Computed values

DFT-HSE06 gives HgZn2CdTe4 (space group Pm) an average volume per atom of 32 Å3/atom. DFT-r2SCAN gives Y2TiMoO8 (space group I-4) an average volume per atom of 12 Å3/atom. GAM gives Au6BSn2 (space group Fm-3m) an average volume per atom of 19 Å3/atom. r2SCAN+D3(BJ)-ATM predicts that infinite-layer SrCuO2 has an average volume per atom of 13 Å3/atom. DFT-r2SCAN predicts that CsZnBiF6 (space group P312) (-0.5% biaxial strain in the (10-10) plane) has an average volume per atom of 21 Å3/atom. DFT-HSE06 predicts that K2NaInBr4 (space group P2/m) has an average volume per atom of 35 Å3/atom. DFT-PBEsol predicts that In3Au6Bi2Sb (space group P1) has an average volume per atom of 22 Å3/atom. DFT-PBEsol predicts that InGa3As4 (space group Pmm2) (+1% biaxial strain parallel to (010)) has an average volume per atom of 24 Å3/atom. DFT (LDA) predicts that MgZr2Zn (space group P4/mmm) has an average volume per atom of 19 Å3/atom. DFT-PBEsol gives Au2SiSb (space group R-3m) an average volume per atom of 20 Å3/atom. DFT-r2SCAN gives Cs2KNaOI2 (space group Immm) (-1.2% biaxial strain parallel to (001)) an average volume per atom of 37 Å3/atom. r2SCAN+SOC predicts that CaPt3Si (space group I4mm) has an average volume per atom of 18 Å3/atom. TM gives WMoAl2 (space group Pm) an average volume per atom of 15 Å3/atom. DFT-PBEsol gives NaBaSF (space group P4/nmm) (ε_[001] = +2.4%, uniaxial) an average volume per atom of 22 Å3/atom. DFT-r2SCAN gives Sr2Pd2FeRuGe4 (space group C222) (remark: doubtful) an average volume per atom of 19 Å3/atom. DFT-r2SCAN gives Pt6SiGe3 (space group C2/m) (+1.6% uniaxial strain along [100]) an average volume per atom of 16 Å3/atom.